Calculations on aniline adsorbed on distorted bare cubic TaN(100) surface (slab cell with a surface area of 1.54 nm²) with r²SCAN+rVV10 (remark: a structure isn't fully relaxed; the ideal slab's distortion is peculiar to this cell) yield a shortest C–Ta distance between the molecule and the surface (C in the molecule, Ta in the surface) of 2.34 angstrom, an increase in d(C-C) over its gas-phase value for the adsorbed molecule's most stretched C-C bond of 11 % and a Q_Bader(adsorbate) of -0.93 e.